Calculated properties

MnPdPt₃Zn₃ in No. 47 by GGA-PBEsol => energy relative to the composition-weighted average of MnPd₄Zn₃ and MnPt₄Zn₃ in their Pmmm forms -13.46 meV per atom, Poisson's ratio (Voigt–Reuss–Hill average) 0.328, isotropic aggregate V_P 4.555 km/s, transverse sound velocity v_t of the polycrystalline aggregate 2.303 km/s, θ_D^el 318.9 K